tetragonal Pd5Cu4 (space group I4/mmm, No. 139) | DFT (r2SCAN) | density of states within about 0.4 eV of the Fermi level 0.869 states/eV per atom
SrNi2Si (space group Pmmn), neutral Si-on-Ni antisite, 32-atom cell | MGGAC | density of states within about 0.4 eV of the Fermi level 0.461 states/eV per atom
Hf3ZrS7Te (space group P3m1), Se substituting for S (site 4 of 7), 1 in 28 | rVV10 | density of states within about 0.4 eV of the Fermi level 0.195 states/eV per atom
tetragonal ZrPd2Si2 (space group I4/mmm, No. 139) | DFT (LDA) | density of states within about 0.4 eV of the Fermi level 0.507 states/eV per atom
BaGaGe (space group P63/mmc), Sr substituting for Ba (site 2 of 2), 1 in 12 | DFT (r2SCAN) | density of states within about 0.4 eV of the Fermi level 0.410 states/eV per atom
triclinic Sr5Ca3Ni4 (space group P1, No. 1) | DFT (r2SCAN) | density of states within about 0.4 eV of the Fermi level 0.857 states/eV per atom | energy of mixing from Ca2Ni and Sr2Ni in the C2/m structure 6.791 meV/atom
Mo4Cr5 (space group I4/mmm), neutral Cr vacancy (14-fold site), 27-atom cell | DFT (PBEsol) | density of states within about 0.4 eV of the Fermi level 0.817 states/eV per atom
monoclinic Ca2NiSn2 (space group C2/m, No. 12) | BLYP | density of states within about 0.4 eV of the Fermi level 0.553 states/eV per atom
hexagonal Cu3Sn (space group P6_3/mmc, No. 194), W_Sn defect, 16.7% W | rMS-RPBEl | density of states within about 0.4 eV of the Fermi level 0.359 states/eV per atom
tetragonal IrCu2Al9 (space group P4/mmm, No. 123) | optB88-vdW | density of states within about 0.4 eV of the Fermi level 0.322 states/eV per atom
orthorhombic La2Pt5Zn5 (space group Pmmm, No. 47), Ag_Pt defect (next to 6 Zn), 1 in 10 | HSE12s | density of states within about 0.4 eV of the Fermi level 0.402 states/eV per atom
La2Pd2Bi (space group P4/mbm), neutral Bi vacancy, 30-atom cell | DFT (r2SCAN) | density of states within about 0.4 eV of the Fermi level 0.575 states/eV per atom
tetragonal Sc4BiTe2Se (space group I4/mmm, No. 139) | DFT (r2SCAN) | density of states within about 0.4 eV of the Fermi level 0.622 states/eV per atom | energy of mixing from Sc4BiTe3 and Sc4BiSe3 in the I4/mmm structure 15.61 meV/atom
Y2Pd4GaSn3 (space group P-4m2), neutral Y vacancy, 30-atom cell | DFT (PBEsol) | density of states within about 0.4 eV of the Fermi level 0.522 states/eV per atom
CsCl-type RuSi (space group Pm-3m), Cd substituting for Si, 1 in 16 | HISS | density of states within about 0.4 eV of the Fermi level 0.123 states/eV per atom
Sc5Ir3 (space group P-1), neutral H interstitial, 32-atom cell | DFT (r2SCAN) | density of states within about 0.4 eV of the Fermi level 0.655 states/eV per atom